chalcopyrite CuGaS2 | r2SCAN+D3(BJ)-ATM | formation energy -0.77 eV per atom